When SnCuO₂ (P4/nmm) is calculated with DFT-PBEsol, the a is 3.801 angstrom, the c is 8.768 angstrom, the crystal density is 5.618 g cm⁻³, the mean NN distance is 2.089 angstrom and the shortest interatomic contact is 1.951 angstrom.
When the (010) facet of VTiSi₄ (Amm2) (7.0 Å thick film) is calculated with DFT-PBE, the specific surface energy is 1.76 J/m^2.
When a 2D sheet of brucite (H₂MgO₂) (4 layers thick) is calculated with vdW-DF-cx, the electron affinity is 1.64 eV.
When Sb substituting for Te in Mo2S2SeTe (P3m1) (1 in 4) is calculated with PBE+D3(BJ), the calculated gap between the highest occupied and lowest unoccupied levels is 0.000 eV.